Simulation summary

Pt diffusion along the (11-21)[1-100] symmetric tilt grain boundary in hcp Ru; r2SCAN (remark: this method missed its lab check); segregation energy from the Ru lattice interior, most stable bulk site as reference (negative = stable segregation): -0.15 eV